Crystal, Symmetry, Theory, Result
chalcopyrite zinc germanium arsenide, -, r2SCAN with spin-orbit coupling, "CBM spin splitting (r2SCAN) 0.000 meV; Rashba parameter at the conduction band minimum (r2SCAN) 0.06 eV Å; fraction of the CBM spin texture along a single axis (r2SCAN) 50 %; r²SCAN-calculated overall uniaxial share of spin polarisation at the conduction band edge 50 %; ΔE_valley (VBM, r2SCAN) 0.000 meV"
CuAlTe2, I-42d, r2SCAN with spin-orbit coupling, "CBM spin splitting (r2SCAN) 19 meV; ΔE_valley (VBM, r2SCAN) 0.000 meV"
ZnSiSb2, I-42d, r2SCAN with spin-orbit coupling, "CBM spin splitting (r2SCAN) 30 meV; Rashba parameter at the conduction band minimum (r2SCAN) 0.98 eV Å; fraction of the CBM spin texture along a single axis (r2SCAN) 100 %; r²SCAN-calculated overall uniaxial share of spin polarisation at the conduction band edge 50 %; ΔE_valley (VBM, r2SCAN) 0.000 meV"
ZnCu₂SiTe₄, "I4̄, no. 82", r2SCAN with spin-orbit coupling, "CBM spin splitting (r2SCAN) 3 meV; Rashba parameter at the conduction band minimum (r2SCAN) 0.26 eV Å; fraction of the CBM spin texture along a single axis (r2SCAN) 69 %; r²SCAN-calculated overall uniaxial share of spin polarisation at the conduction band edge 35 %; ΔE_valley (VBM, r2SCAN) 0.000 meV"